Calculated properties

Calculations on a tantalum-on-germanium substitution in rutile GeO2 (P4_2/mnm) (minimum-energy configuration at every charge state) with r2SCAN (remark: one charge would lose its carrier to a band; not checked against measurements) yield a transition level above valence band (+1/0) of 2.79 eV, a pressure coefficient of the transition level's height above the valence band (+1/0) of 6 meV/GPa and a pressure coefficient of the transition level's depth below the conduction band (+1/0) of 46 meV/GPa.
Calculations on an N atom (bonded to 2 C and Ta, and to Si of the surface; one of 2 alike) of intact adsorbed Ta(NtBu)(NEt2)3 on bare β-Si3N4(0001) (coverage 0.67 per nm²) with r²SCAN on r²SCAN+rVV10 geometries (remark: the surface is metastable, as it has a lower form) yield a Bader charge of N (ground state) of -1.45 e, a Bader charge of N (with the core hole, counting its charge) of -1.29 e, an adsorbate's gain of Bader electrons with the core hole (which overstates the charge transfer) of 0.17 and a range of the initial-state N 1s shifts over the like atoms (highest less lowest) of 0.24 eV.
With r2SCAN, we obtain for an In atom (neighbours O at 2.13, 2.14, 2.14, 2.17 and 2.21 Å; nearest metal In at 3.00 Å; 2.62 Å from the defect) at an O vacancy holding one H (charge 0; as H on metal; the missing O was bonded to 3 In; nearest metals Ga at 2.0 Å, In at 2.3 Å, In at 2.3 Å, In at 2.6 Å and In at 3.7 Å) in amorphous mixed oxide of indium, gallium and zinc in the atomic proportions 4:1:1 (remark: a learned potential made the glass; the structure isn't a minimum in HSE06; it may ionize in a larger cell; this form is never the stable one in HSE06) a net s spin on the atom (in its PAW sphere) of 0.004 electrons, a net p spin on the atom (in its PAW sphere) of 0.005 electrons and a net d spin on the atom (in its PAW sphere) of 0.003 electrons.
Calculations on an interstitial Fe atom close to the interface between SiO2 and Si(001) (model no. 2) (Δz = 1.5 Å into Si from interface 1, 4 O bonded in the +2 state, 6 Si in the -2 state) with HSE06 (remark: one site in one model; includes a wider rearrangement of the stack; its rebonding leaves an atom further out short of a bond; the defect moves or rebonds away from this site) yield an effective correlation energy U (charge -1) of 0.24 eV.
With r2SCAN, we obtain for an In atom (bonded to 5 O; 3.63 Å from the defect) at interstitial H (charge -1; as H on metal; nearest metals In at 1.9 Å, In at 1.9 Å, In at 3.1 Å, In at 3.3 Å and Zn at 3.4 Å) in amorphous In-Zn oxide (In:Zn = 5:1) (remark: such values missed their lab check, which had only other elements; a learned potential made the glass; usually not the lowest form at this charge) a quadrupole coupling C_Q of ¹¹⁵In of 216 MHz and a field-gradient asymmetry η of 0.35.
Calculations on an ordered monolayer of the amine C8H19N (R-NH2 → RNH2*, R = octyl) on unmodified rhodium (111) (surface density 5.36 molecules per nm², 1 in each cell) with r²SCAN+rVV10 on rev-vdW-DF2 geometries (remark: this kind of calculation missed its lab check; such changes were mostly too negative) yield a change in work function on coating of -3.41 eV.
Calculations on the transition state of the gas-phase reaction Ru(cyclo[CHCHCHCHN])(EtCp) + Si(NH2)4 → Ru(cyclo[CHCHCHCHN])(NH2) + Si(NH2)3(cyclo[C(CH2CH3)CHCHCHCH]) (singlet path, step 2 of 2; second reactant: a molecular model of an amino group; surface modeled: silicon nitride) with ωB97X-D3(BJ) yield a magnitude of the imaginary frequency of 109 cm-1, a Ru-N distance (additional bond between the two reactants) of 2.14 Å, a Ru-N Mayer bond order (additional bond between the two reactants) of 0.46 and a total Hirshfeld charge on the first reactant's atoms of 0.02 e.
With HSE06, we obtain for the gold-germanium pair (Au_{Si}–Ge_{Si}) in Si (charge 0, spin 3/2, about C3v symmetry, nucleus: Si with 3 Si at 2.34 Å and 1 Au at 2.42 Å, 2.42 Å from the atom with the most spin, mean of 3 alike) (remark: the ground state is unsure; the isotropic part lacks core polarization) an isotropic ²⁹Si hyperfine coupling a of -34.2 MHz and an axial ²⁹Si hyperfine coupling b (A∥ = a + 2b) of -11.5 MHz.
Calculations on F_ad on free-standing 1L 2H-WSe2 at ε_biax = −2% with r²SCAN+rVV10 (remark: not checked against measurements) yield a binding energy of the free neutral atom to the sheet (positive if bound) of 1.52 eV.
With RPBE//r²SCAN+rVV10, we obtain for the removal of one surface atom as CH2(g) on diamond(100)-(2×1) with each dimer atom capped by one H, plus 3.0 nm⁻² adsorbed HCl (simulation cell with a 1.01 nm² cross-section parallel to the surface) (remark: not checked against measurements; a rebuilt layer, which a real surface needn't reach; an upper bound) a removal energy (at the easiest site found, with any ligands taken from the surface) of 5.01 eV.
Calculations on the reaction O-Ga(NMe2)2* + H2O → O-Ga(NMe2)(OH)* + HNMe2 (co-reactant's ligand exchange; following O-H* + Ga(NMe2)3 → O-Ga(NMe2)2* + HNMe2; the grafted Ga is bonded to one O and one OH of the surface) on hydroxylated wurtzite ZnO(0001) with 5.6×10¹⁴ cm⁻² bridging OH groups (cell cross-section 1.08 nm² parallel to the surface) with r²SCAN+rVV10 (remark: the polar slab has an unscreened field) yield a H-N distance at the transition state (a bond that the reaction forms) of 1.29 Å, a Ga-O distance at the transition state (a bond that the reaction forms) of 2.19 Å, a O-H distance at the transition state (a bond that the reaction breaks) of 1.22 Å, a Ga-N distance at the transition state (a bond that the reaction breaks) of 2.02 Å and a lower bound on the transition state's imaginary frequency of 883 cm-1.
With RPBE//rev-vdW-DF2, we obtain for the reaction MoO2Cl2* → MoO2Cl* + Cl* on Si-terminated tetragonal MoSi2(112) precovered with 7.3 H per nm² (1.24 nm² cell) (remark: the surface itself rearranges; the layer rearranges into a higher form than its reference, and a lower one may exist; an adsorbed state may be short-lived; it may split as it lands) an activation barrier from the adsorbed reactant of 0.14 eV.
Calculations on the etch step *InCl + Cl2(g) → *InCl-Cl + Cl (on 1 P), where Cl is shared with In (Cl2 splitting its Cl-Cl bond; once the site has reacted with 1 Cl2) on clean InP(110) slab (simulation cell with a 1.47 nm² cross-section parallel to the surface) with HSE06-D3(BJ)//r²SCAN+rVV10 (remark: not checked against measurements; a barrierless path may exist; a higher saddle may lie on the way; a lower path may exist; the saddle covers only a later part of the step) yield an activation barrier (from the start of the path) of 0.70 eV and a transition-state energy (relative to the separated reactants) of -2.30 eV.
With HSE06, we obtain for a germanium-on-phosphorus substitution in GaP (charge 0, spin 1/2, about C1 symmetry, nucleus: P with 4 Ga at 2.35 to 2.37 Å, 3.83 Å from the atom with the most spin) (remark: sensitive to the k-mesh; the isotropic part lacks core polarization) an isotropic ³¹P hyperfine coupling a of 16.5 MHz and an axial ³¹P hyperfine coupling b (A∥ = a + 2b) of 11.9 MHz.
With HSE06, we obtain for the H-decorated V_O near the interface between the (100) face of orthorhombic Hf0.5Zr0.5O2 and amorphous SiO2 (d = 0.3 Å from interface 2, in the o-Hf0.5Zr0.5O2 region) (remark: one site in one model; the defect moves or rebonds away from this site; the passivant doesn't stay bonded at the defect; includes a wider rearrangement of the stack; its depth differs with its charge; not checked against measurements) a binding energy (positive if bound) relative to a free H atom (charge +1 before and after) of 3.56 eV.
Calculations on substitutional phosphorus on an ruthenium site in a-Ru70Ta30 (site average) with r2SCAN (remark: not checked against measurements; a learned potential made the glass; sites were chosen for an easy hop of the host's atom) yield a binding energy to a neighbouring Ru vacancy (positive if they attract) of 0.22 eV and a barrier to hop into a neighbouring Ru vacancy of 0.35 eV.
With r²SCAN ΔSCF on r²SCAN+rVV10 geometries, we obtain for a C atom (bonded to H, 2 C and Zr, and to W of the surface; one of 2 alike) of intact adsorbed ZrCp(NMe2)3 on W(110) (clean surface) (θ = 0.88 nm⁻²) (remark: its lab check passed, but had no case like this; partly dissociated, with a bond stretched by over 18%) a core-level C 1s binding energy (from the Fermi level, calibrated to one measured line) of 284.15 eV.
With r²SCAN molecular dynamics, we obtain for one impact of a neutral 25 eV Ar atom on initially clean Ru(0001) carrying 15.9 O per square nanometre (normal incidence, impact parameter 0.79 Å to O (1.2 Å above the top) and 0.77 Å to Ru (at the top), slab at 0 K, depths below the host's highest atom, negative above it) (remark: one trajectory, not a mean) a depth of the projectile (at 1.2 fs) of -4.42 Å, a depth of the projectile (at 7.1 fs) of -3.77 Å, a depth of the projectile (at 13 fs) of -3.13 Å, a depth of the projectile (at 20.3 fs) of -2.41 Å, a depth of the projectile (at 31.1 fs) of -1.76 Å and a depth of the projectile (at 34.9 fs) of -1.68 Å.
With PBEsol on rescaled r²SCAN geometries, we obtain for a free-standing 3.92 nm thick (0001) film of NTa2 (P-3m1) (24-atomic-layer slab, both surfaces Ta-terminated, unrelaxed spacing of 1.26 Å to the subsurface N layer, T = 300 K, transport along [11-20]) (remark: not checked against measurements) a ballistic conductance per width (Fermi level shifted by -0.2 eV) of 32.2 G₀/nm, a ballistic conductance per width (Fermi level shifted by -0.1 eV) of 27.4 G₀/nm, a ballistic conductance per width (Fermi level shifted by +0.1 eV) of 29.5 G₀/nm and a ballistic conductance per width (Fermi level shifted by +0.2 eV) of 30.3 G₀/nm.
With RPBE//rev-vdW-DF2, we obtain for CN on Si-terminated Mo3Si(110) with 17.7 preadsorbed Si atoms per nm² (1.35 nm² of surface per periodic cell) (remark: the same calculation in rev-vdW-DF2 missed its lab check on clean surfaces; the surface itself rearranges; the search may have missed a lower arrangement of the layer) a formation energy (against CH4(g), NH3(g) and H2(g)) of 3.51 eV and a change in adsorption energy from the clean surface (positive if weaker) of 0.43 eV.
With LAK on r²SCAN+rVV10 geometries, we obtain for 2H-phase WS2 (P63/mmc) with 2.08% Te-for-S substitution (dopant concentration 7.7×10²⁰ cm⁻³) (layered bulk, neutral dopants in a periodic supercell, undoped r2SCAN+rVV10 lattice parameters, without SOC) (remark: not checked against measurements) an energy of the conduction valley at 0.25 of the way from K to H relative to the band edge (undoped host) of 0.163 eV and a change on doping in the energy of the conduction valley at 0.25 of the way from K to H relative to the band edge of 0.056 eV.
With HSE06 on r²SCAN geometries, we obtain for a Ga atom (bonded to 4 O; 2.41 Å from the defect) at interstitial H (charge +1; as a hydroxyl; nearest metals Ga at 2.4 Å, Zn at 2.4 Å, Ga at 2.6 Å, Ga at 3.1 Å and Ga at 3.3 Å) in a-GaZnO (Ga:Zn = 2:1) (remark: such values missed their lab check; a learned potential made the glass) a quadrupole coupling C_Q of ⁷¹Ga of -23.3 MHz.
Calculations on an extra In atom in amorphous Zn2SiO4 (charge +3, mean over cells) with r²SCAN+rVV10 on r²SCAN geometries (remark: not checked against measurements; a learned potential made the glass; a lower path may be missing) yield a barrier to migrate 10 Å from its lowest site of 3.07 eV.
Calculations on an O atom (neighbours Ga at 1.83 Å (which has 4 O), Ga at 1.86 Å (4 O), Zn at 2.03 Å (4 O)) in a-GaZnO (Ga:Zn = 1:1) (no defects, quench #6) with r2SCAN (remark: not checked against measurements; a learned potential made the glass) yield an initial-state O 1s binding-energy shift (relative to its element's mean in the defect-free film) of -0.08 eV.
With r²SCAN+rVV10, we obtain for H-adsorbed rutile SnO2(110), 14.0 H nm⁻², from the bare surface (simulation cell with a 1.29 nm² cross-section parallel to the surface) (remark: a rebuilt layer, which a real surface needn't reach; electrons probably enter the slab's conduction band, so it's sensitive to the cell and method; sensitive to the slab's thickness) a mean Bader charge (added H bonded to 1 O) of 0.61 e and a mean H-O bond length (added H bonded to 1 O) of 0.984 Å.
Calculations on Te_P-doped InAlP2 (P-4m2) at 1.56% site fraction, 3.4×10²⁰ Te/cm³ (ordered-alloy model without spin-orbit coupling, periodic arrangement of neutral dopant atoms, undoped bulk r2SCAN cell dimensions) with r2SCAN (remark: the same calculation in HSE06 missed its lab check; the sampled k-points may miss some valleys) yield an optical effective mass (undoped host with as many electrons in jellium) of 0.427 m_e and a unscreened plasma energy (undoped host with as many electrons in jellium) of 1.05 eV.
Calculations on interstitial Au in GaAl3P4 (P-43m) (an ordered alloy) with DD-RSH-CAM (remark: a lower state may be missing; spin-orbit coupling matters here, and is left out; less sure for a partly filled d or f shell; this method missed its lab check) yield a transition level above valence band (+1/-1) of 1.84 eV and a transition level below conduction band (+1/-1) of 0.62 eV.
Calculations on an O vacancy with added 2 H near the interface of Al2O3 on Ga-terminated GaAs(001) (0.1 Å into the amorphous Al2O3 from interface 1, the upper cation-terminated (001) face of GaAs against Al2O3) with TASK (remark: one site in one model; one charge is only metastable; the passivant doesn't stay bonded at the defect; includes a wider rearrangement of the stack; the same calculation in HSE06 missed its lab check) yield a transition level above valence band of GaAs (+4/+2) of -0.18 eV and a transition level above valence band of GaAs (+3/+2) of -0.85 eV.
With rev-vdW-DF2, we obtain for the band of the O-H stretch of weakly hydrogen-bonded OH bonded to Si (the higher in wavenumber of 2 such; one mode per cell) at the reacting site after the step O-Hf(C5H5)(OH)2* + H2O → O-Hf(OH)3* + CpH (earlier: HfCp(NMe2)3 binds at O-H and loses NMe2 as HNMe2, then H2O replaces the grafted group's NMe2 with OH, releasing HNMe2 (twice)) on α-cristobalite SiO2(101) with 4.9 single silanols per nm² (1.6 nm² cell) (remark: not checked against measurements; the product may have lower forms) an infrared intensity (per cell, field normal to the surface) of 0.7 km/mol.
Calculations on the cleavage of cyclo[C(CH3)(SiI)CHCHCHCH]* into (MeCp)* and SiI* on the (010)-oriented, Sc/Si-terminated ScSi surface (axes c < a < b) with rev-vdW-DF2 (remark: this method missed its lab check; the path may rise further; the barrier may be far too high, as the path may not begin at the reactant's lowest pose; only an estimate, as no saddle converged; further bonds break past the saddle) yield an activation barrier from the adsorbed reactant of 0.84 eV.
With r2SCAN, we obtain for a Zn atom (bonded to 4 O; 3.92 Å from the defect) at an O vacancy (charge +2; the missing O was bonded to 4 In and 1 Zn; nearest metals In at 2.3 Å, In at 2.3 Å, Zn at 2.4 Å, In at 2.4 Å and In at 2.5 Å) in a-InZnO (In:Zn = 2:1) (remark: such values missed their lab check; a learned potential made the glass; the sign means little, as η is near 1) a quadrupole coupling C_Q of ⁶⁷Zn of -18.5 MHz and a field-gradient asymmetry η of 0.91.
With r²SCAN+rVV10//rev-vdW-DF2, we obtain for the reaction Ir(C2H4)2(acac)* → Ir(CH3C(O)CC(CH3)O)(C2H4)2* + H* on Ir(111) precovered with 2.5 acac per nm² (1.61 nm² cell, acac: acetylacetonate) (remark: the same calculation in rev-vdW-DF2 missed its lab check on clean surfaces' barriers; the barrier may be far too high, as the path may not begin at the reactant's lowest pose) an activation barrier from the adsorbed reactant of 0.70 eV.